DFT results

## La-Rh-Bi compound LaRh2Bi2 in #11
r2SCAN results
formation energy from the elements: -0.60 eV atom⁻¹

## Ba3Cu2PuO9 in C2/m
r2SCAN results
formation energy from the elements: -2.26 eV atom⁻¹